Computed values

| formula | system | theory | remark | result |
|---|---|---|---|---|
| In-Ga-Zn oxide (amorphous, 4:1:1 metal atomic ratio) | O atom (bonded to 4 In at 2.15 to 2.39 Å), undefected host, quenched structure no. 4 | r²SCAN | such values missed their lab check; a learned potential made the glass | ¹⁷O quadrupolar coupling constant C_Q 2.77 MHz; electric-field-gradient (EFG) asymmetry η 0.63 |
| H-covered W(110) at a coverage of 7.1 H atoms/nm², starting from the clean surface | reaction 1/2 H2(g) → H(surface), in-plane supercell area: 0.85 nm2 | r2SCAN+rVV10 | this method missed its lab check | ΔEr averaged over coverage from 0 to this value -0.86 eV; coverage-averaged reaction energy, 4.7 nm⁻² → this coverage -0.84 eV |
| asymmetric [111] tilt grain boundary in fcc Cu with misorientation angle 33.3° and boundary planes (-1 7 -6)/(-2 3 -1) | - | RPBE | not checked against measurements | specific grain boundary energy 0.82 J/m2 |
| third transition state in the aqueous cleavage of the Si-N bond of Si(OH)2-NH in the ring Si(OH)2NH(SiH2NH)2 (a cluster model of silicon nitride) by water (helped by H3PO4) | 3 further explicit waters, etchant at 1 mol/L, associative path; at this point: H transfer | B3LYP-D4/C-PCM | - | interatomic distance r(Si-N) for the bond to the departing group 1.801 Å; unsigned wavenumber of the imaginary mode 646 cm^-1 |